Calculated properties

With r2SCAN meta-GGA, we obtain for PdRuIrNiSi8 [P2/m, no. 10] a density of states N(E) averaged over approximately EF ± 0.4 eV of 0.260 states/eV per atom and a ΔE_mix vs. P2/m Ru2IrNiSi8 and P2/m Pd2IrNiSi8 of -15.87 meV per atom.